- WNbSe2Te2 (P3m1): DFT-r2SCAN (remark: doubtful: it includes the strain energy of another functional's geometry) formation energy -0.53 eV per atom
- trigonal AlGa5N6 (#157): DFT-PBE formation energy -0.63 eV per atom
- In2SeS (P-6m2): PBE+D4 formation energy -0.53 eV per atom
- orthorhombic CsMnTiF7 (#63): PBE+U formation energy -3.39 eV per atom
- trigonal RhRu2Al3 (#164): DFT-PBE formation energy -0.82 eV per atom
- tetragonal BaPdAgIn2 (#107): DFT-PBE (remark: doubtful: it includes the strain energy of another functional's geometry) formation energy -0.41 eV per atom
- Mo3WSe8, freestanding sheet: PET-OMat-S (machine-learned potential) formation energy -0.54 eV per atom
- monoclinic In4Ga3AlN8 (#6): r2SCAN+D3(BJ) (remark: doubtful: it includes the strain energy of another functional's geometry) formation energy -0.44 eV per atom